First-principles data

Crystal & Symmetry & System & Functional & Remark & Magnetic moment [μ_B/atom] & lab value \\
\hline
RbVMnO6 & Imma & +2.25% biaxial strain in the (100) plane & DFT-LDA & - & 0.11 & - \\
IrCo$_2$ & No. 140 & - & revPBE & - & 1.29 & - \\
VS2 & - & sheet, on the lattice of SnS2 & DFT (PBEsol) & - & 0.33 & - \\
ZrNiSn & No. 216 & on the lattice of ZrPtSn & WC & - & 0.00 & - \\
PdNi & No. 166 & - & AM05 & - & 0.51 & - \\
BaScVO$_4$ & No. 63 & - & PBE+U & - & 0.00 & - \\
MnCrGa$_2$ & No. 225 & +2.25% shear strain between [110] and [001] & BLYP & - & 1.04 & - \\
ZrNi4As2 & P42/mnm & - & DFT (PBE) & - & 0.00 & - \\
CrPS$_4$ & No. 12 & spins ferromagnetic & HSE06 hybrid DFT & - & 0.50 & - \\
Fe$_2$TiO$_5$ & No. 36 & +3% uniaxial strain along [100], other dimensions held & revPBE & - & 0.00 & - \\
LiAlVO$_4$ & No. 74 & - & r2SCAN meta-GGA & - & 0.00 & - \\
La$_2$TiNiO$_6$ & No. 225 & - & DFT-LDA & - & 0.20 & - \\
NaMnO$_2$ & No. 2 & -3.6% biaxial strain in the (001) plane, other dimensions held & DFT-LDA & - & 0.00 & - \\
CeZn5 & P6/mmm & - & DFT (PBE) & doubtful: the pseudopotential, basis or grid may have caused an error & 0.19 & - \\
TiHf$_2$NbO$_8$ & No. 3 & +0.75% uniaxial strain along [010] & r2SCAN meta-GGA & - & 0.08 & - \\
Li$_2$MnV$_3$O$_8$ & No. 160 & at 2 GPa, started as R3 & DFT (PBE) & - & 0.57 & - \\
SrGdCuO$_4$ & No. 107 & - & PW91+U & - & 1.00 & - \\
MnO$_2$ & No. 102 & -0.5% uniaxial strain along [110] & PBE0 & - & 0.00 & - \\
Mn$_6$ZnGeC$_2$ & No. 123 & - & DFT (PBEsol) & - & 0.84 & - \\
SrFe$_2$HfO$_6$ & No. 44 & - & DFT (PBEsol) & not the ground state & 0.60 & - \\
SbCrN & No. 129 & - & DFT (PBE) & - & 0.07 & - \\
cubic SrRuO$_3$ & No. 221 & - & DFT (PBEsol) & - & 0.29 & SrRuO3 (orthorhombic): saturation moment per atom = 0.28 μB (low temperature) \\
MnSiN2 & Pna21 & - & PBE0 & - & 0.00 & - \\
MnVO$_4$ & No. 63 & - & DFT-LDA & - & 0.34 & - \\